DFT results

1. rhombohedral KAg2AlF6 (space group R-3), Ca_K center, 1 out of 4: BEEF-vdW (remark: doubtful) net spin magnetic moment per cell 0.405 μB, maximum site-projected spin moment 0.016 μB
2. rhombohedral LaGaO3, vanadium substitutional on La, 1 out of 6: r2SCAN+SOC net spin magnetic moment per cell 1.993 μB, maximum site-projected spin moment 1.851 μB, maximum absolute site-resolved orbital moment m_orb 0.028 μB
3. orthorhombic Ni5Si (space group Cmmm), neutral N_i center, cell size N_atoms = 36: PBEsol (remark: doubtful) net spin magnetic moment per cell 0.001 μB
4. orthorhombic KH2N (space group P21212), neutral N_i center, cell size N_atoms = 32: HLE17 net spin magnetic moment per cell 1 μB, maximum site-projected spin moment 0.370 μB
5. orthorhombic Li2MgBr4 (space group Cmmm), Au_Mg center, 1 out of 8: PBEsol+D3(BJ) net spin magnetic moment per cell 1 μB, maximum site-projected spin moment 0.351 μB
6. fergusonite GdTaO4 (space group C2/c), Al_Ta center, 1 out of 4: r2SCAN net spin magnetic moment per cell 26 μB, maximum site-projected spin moment 6.748 μB
7. A-type Y2O3, Cd_Y center, 1 out of 18: PBEsol net spin magnetic moment per cell 0.926 μB, maximum site-projected spin moment 0.104 μB
8. Rh2O3(II)-type Al2O3, Ni_Al center, 1 out of 16: PBEsol+SOC net spin magnetic moment per cell 1 μB, maximum site-projected spin moment 0.706 μB, maximum absolute site-resolved orbital moment m_orb 0.076 μB